First-principles data

Nb₂PtPdSi₂ [Pmn2₁], +3% equibiaxial strain in (001) / PET-OMat-S (machine-learned potential) / energy relative to the unstrained cell: 27.09 meV/atom / mean in-plane stress, positive in tension: 8.951 GPa
ordered In₀.₅Ga₀.₂₅Al₀.₂₅N [P3m1], ordered P3m1 structure with 10% unlike-atom pairs / PBE / energy relative to the P3m1 order with 40% unlike pairs: 1.830 meV/atom
ordered Sc₀.₅Al₀.₅N [P4/mmm], shear strain of +1.5% between the [100] and [001] directions / r²SCAN / hole mass (harmonic mean over directions): 0.352 m_e / energy relative to the unstrained cell: 1.535 meV/atom / shear stress: 3.277 GPa
Li₅TaO₅ [C2/m], uniaxial [100] strain of -0.8% / optB88-vdW / volume: 9.9 Å³ per atom